Q: What does HSE give for a P-vacancy complex (PGe–VGe) in diamond-cubic Ge in #227 (at the measured lattice, charge -2, spin 1/2, about Cs symmetry, nucleus: Ge with 4 Ge at 2.45 to 2.49 Å, 4.33 Å from the atom with the most spin, mean of 2 alike) (remark: probably depends on the cell's size; sensitive to the k-mesh)?
A: The net spin on the atom (in its Voronoi cell) is 0.037 electrons, the net s spin on the atom (in its PAW sphere) is 0.003 electrons, the net p spin on the atom (in its PAW sphere) is 0.019 electrons and the net d spin on the atom (in its PAW sphere) is 0.001 electrons.